First-principles data

Compound  Space group  Theory  Effective density of states at the valence band edge at room temperature [per cm³]  Splitting between the top valence band and the next same-spin band [eV]  Absolute VBM↑–VBM↓ separation [eV]
Ac3FeO6  Cmc2_1  r²SCAN+U  2.9e+20  0.00  0.37
Rb2KVI6  R-3  r²SCAN+U+rVV10  6.5e+19  0.02  0.04
CsCoScCl6  C2  r²SCAN+U+rVV10  3e+20  0.01  0.07
MnBPO4(OH)2  P3_221  r²SCAN+U  8.7e+20  0.00  0.13